First-principles data

MACE-MPA-0 (machine-learned potential) predicts that WRu2Zn in P4/mmm, tetragonal has a bulk modulus K of 238 GPa.